R8 Si (R-3); modified Tersoff (force field) (remark: doubtful: it relaxed to a cell whose proportions differ from the given one's by over 8%); transverse elastic wave velocity in the polycrystal: 3.427 km/s; Debye temperature ΘD from the average sound velocity: 440.2 K; vs measured: Si (Fd-3m): Debye temperature = 645 K (single crystal, 280 K); Si (diamond, Fd-3m): transverse speed of sound = 5845 m/s, or 5.845 km/s (298 K)
TaNb3P4 (Cc), Cc order with 50% unlike pairs; PET-OMAD-S+D3(BJ) (machine-learned potential); transverse elastic wave velocity in the polycrystal: 3.605 km/s; Debye temperature ΘD from the average sound velocity: 484.6 K
GaAl3Sb2As2 (Amm2); r2SCAN+D3(BJ); transverse elastic wave velocity in the polycrystal: 2.959 km/s; Debye temperature ΘD from the average sound velocity: 331.9 K
ordered AlP0.75Sb0.25 (Amm2); DFT (PBE); transverse elastic wave velocity in the polycrystal: 3.741 km/s; Debye temperature ΘD from the average sound velocity: 435.4 K
ordered PbS0.5Se0.5 (Imma); PET-MAD-S 1.6 (machine-learned potential); transverse elastic wave velocity in the polycrystal: 1.783 km/s; Debye temperature ΘD from the average sound velocity: 194.7 K
Al3PAs2 (I-4m2); optB88-vdW; transverse elastic wave velocity in the polycrystal: 3.720 km/s; Debye temperature ΘD from the average sound velocity: 434.6 K
IrNi2Cu (I4/mmm); MACE-MPA-0 (machine-learned potential); transverse elastic wave velocity in the polycrystal: 2.711 km/s; Debye temperature ΘD from the average sound velocity: 392.6 K
ScAlO3 (R32), ordered R3 structure with 29% unlike-atom pairs; rigid-ion Morse (force field); transverse elastic wave velocity in the polycrystal: 5.026 km/s; Debye temperature ΘD from the average sound velocity: 776.0 K; vs measured: ScAlO3 (perovskite, Pnma): transverse speed of sound = 5.72 km/s (isotropic aggregate)
TaN (P-6m2); DFT-LDA; transverse elastic wave velocity in the polycrystal: 4.143 km/s; Debye temperature ΘD from the average sound velocity: 624.3 K
ScPb2TaO6 (Amm2); DFT (PBEsol); transverse elastic wave velocity in the polycrystal: 2.439 km/s; Debye temperature ΘD from the average sound velocity: 339.8 K
Fe2CoCu (I4/mmm); PET-OMat-S (machine-learned potential); transverse elastic wave velocity in the polycrystal: 2.630 km/s; Debye temperature ΘD from the average sound velocity: 389.1 K
gamma-Ni; DFT (PBEsol); transverse elastic wave velocity in the polycrystal: 3.420 km/s; Debye temperature ΘD from the average sound velocity: 520.9 K; vs measured: transverse speed of sound = 3 km/s (isotropic), Debye temperature = 375 K (fcc)